First-principles data

| formula | case | theory | remark | ν̃_harm [cm^-1] |
|---|---|---|---|---|
| clean Si(001)-2×1 | band of the scissor of BH2 bonded to Si (one mode per cell) at the reacting site after the step BH3(g) → BH2* + H* (at the two atoms of one dimer (bare Si and bare Si)), 2.4 nm² cell | rev-vdW-DF2 | the product may have lower forms | 1070 |